Ir(EtCp)(chd) adsorbed on Ir(100), chd: 1,3-cyclohexadiene by detailed balance with unit sticking on rev-vdW-DF2 (remark: this method missed its lab check on binding energies; an adsorbed state has a lower form, perhaps behind a barrier) -> log10 of the desorption rate constant in s⁻¹ (200 °C) 0.9, log10 of the desorption rate constant in s⁻¹ (300 °C) 3.8, log10 of the desorption rate constant in s⁻¹ (400 °C) 5.8
AlH2(N(CH3)2) adsorbed on Al-terminated Ni2Al3(10-11) by detailed balance with unit sticking on optB88-vdW//rev-vdW-DF2 (remark: the same calculation in rev-vdW-DF2 missed its lab check on binding energies) -> log10 of the desorption rate constant in s⁻¹ (200 °C) -10.0, log10 of the desorption rate constant in s⁻¹ (300 °C) -5.2, log10 of the desorption rate constant in s⁻¹ (400 °C) -1.8
AlH3(N(CH3)3) adsorbed on Al/Cu-terminated θ-CuAl2(101) by detailed balance with unit sticking on rev-vdW-DF2 (remark: this method missed its lab check on binding energies; a bond is so stretched that an adsorbate may be little more than its pieces) -> log10 of the desorption rate constant in s⁻¹ (200 °C) 5.3, log10 of the desorption rate constant in s⁻¹ (300 °C) 7.4, log10 of the desorption rate constant in s⁻¹ (400 °C) 8.8
cyclo[CH2CHCHCH2CHCHCHCH] adsorbed on Rh(100) by detailed balance with unit sticking on optB88-vdW//rev-vdW-DF2 (remark: the same calculation in rev-vdW-DF2 missed its lab check on binding energies) -> log10 of the desorption rate constant in s⁻¹ (200 °C) -19.1, log10 of the desorption rate constant in s⁻¹ (300 °C) -12.5, log10 of the desorption rate constant in s⁻¹ (400 °C) -7.9
adsorbate cyclo[CH2CH2CH2CH2CH2CH2] on a RuAl(110) slab with Al and Ru both in the terminating layer by detailed balance with unit sticking on optB88-vdW//rev-vdW-DF2 (remark: the same calculation in rev-vdW-DF2 missed its lab check on binding energies) -> log10 of the desorption rate constant in s⁻¹ (200 °C) 7.0, log10 of the desorption rate constant in s⁻¹ (300 °C) 8.4, log10 of the desorption rate constant in s⁻¹ (400 °C) 9.4
HBr adsorbed on Mo/Si-terminated tetragonal MoSi2(110) by detailed balance with unit sticking on rev-vdW-DF2 (remark: this method missed its lab check on binding energies) -> log10 of the desorption rate constant in s⁻¹ (200 °C) 8.6, log10 of the desorption rate constant in s⁻¹ (300 °C) 9.6, log10 of the desorption rate constant in s⁻¹ (400 °C) 10.2
Al(CH3CH(CH2)CH3)I2 adsorbed on Al/Cu-terminated η2-CuAl(001) (axes b < c < a) by detailed balance with unit sticking on rev-vdW-DF2 (remark: this method missed its lab check on binding energies) -> log10 of the desorption rate constant in s⁻¹ (200 °C) -7.5, log10 of the desorption rate constant in s⁻¹ (300 °C) -3.0, log10 of the desorption rate constant in s⁻¹ (400 °C) 0.0
Ni(PF3)4(ads) on NiAl(100) with Al termination by detailed balance with unit sticking on r2SCAN+rVV10//rev-vdW-DF2 (remark: the same calculation in rev-vdW-DF2 missed its lab check on binding energies; some starts fell apart, so it may be short-lived) -> log10 of the desorption rate constant in s⁻¹ (200 °C) 12.4, log10 of the desorption rate constant in s⁻¹ (300 °C) 13.1, log10 of the desorption rate constant in s⁻¹ (400 °C) 13.6
NO adsorbed on Hf/N-terminated HfN(100) by detailed balance with unit sticking on optB88-vdW//rev-vdW-DF2 (remark: the same calculation in rev-vdW-DF2 missed its lab check on binding energies) -> log10 of the desorption rate constant in s⁻¹ (200 °C) -15.9, log10 of the desorption rate constant in s⁻¹ (300 °C) -10.2, log10 of the desorption rate constant in s⁻¹ (400 °C) -6.2
AlH2Cp adsorbed on Al-terminated D023-ZrAl3(110) by detailed balance with unit sticking on rev-vdW-DF2 (remark: this method missed its lab check on binding energies) -> log10 of the desorption rate constant in s⁻¹ (200 °C) -7.6, log10 of the desorption rate constant in s⁻¹ (300 °C) -3.2, log10 of the desorption rate constant in s⁻¹ (400 °C) -0.1
HfF4 adsorbed on the Si-terminated HfSi(210) surface (b < c < a) by detailed balance with unit sticking on r2SCAN+rVV10//rev-vdW-DF2 (remark: the same calculation in rev-vdW-DF2 missed its lab check on binding energies) -> log10 of the desorption rate constant in s⁻¹ (200 °C) -10.7, log10 of the desorption rate constant in s⁻¹ (300 °C) -5.8, log10 of the desorption rate constant in s⁻¹ (400 °C) -2.5
cyclo[CH2CH2CH2CH2CH2] adsorbed on Sc/Si-terminated ScSi(010) (axes c < a < b) by detailed balance with unit sticking on rev-vdW-DF2 (remark: this method missed its lab check on binding energies) -> log10 of the desorption rate constant in s⁻¹ (200 °C) 11.3, log10 of the desorption rate constant in s⁻¹ (300 °C) 12.2, log10 of the desorption rate constant in s⁻¹ (400 °C) 12.8